DFT results

[HSE06@PBE] Mg2SnSiO6 (R3, No. 146), under uniaxial strain of +3% in the [0001] direction: computed band-gap energy = 5.3 eV
[LAK] Zr5C2N3 (C2/m, No. 12): computed band-gap energy = 0.0 eV
[r²SCAN] Mg2Cd3Sn3O8 (C2, No. 5): computed band-gap energy = 1.1 eV
[PBE] WNbAlN3 (P-62m, No. 189): computed band-gap energy = 0.0 eV